DFT results

crystal & space group & theory & bulk modulus [GPa] \\
\hline
CaCuScTe2S & Cmcm, orthorhombic & r2SCAN & 55 \\
CaNbVO6 & P-31c & r2SCAN & 117 \\
MgPtIn2 intermetallic & Cmcm, orthorhombic & r2SCAN & 88 \\
InRhTeO6 & P-31c, trigonal & r2SCAN & 176 \\
CaPd2Sn intermetallic & P6_3/mmc, hexagonal & r2SCAN & 66 \\
LaYAuZn intermetallic & F-43m, cubic & r2SCAN & 69 \\
FeSn(BO3)2 & P-1, triclinic & r²SCAN+U & 162 \\
V-phase Sc2AlSi2 & - & r2SCAN & 108 \\